Calculated properties

| compound | space group | theory | remark | ω_max(Γ) [cm^-1] |
|---|---|---|---|---|
| ScBi2AlO6 | P21/c | DFT (PBEsol) | without LO-TO splitting | 659 |
| LaAgOSe | #129 | DFT-LDA | without LO-TO splitting | 446 |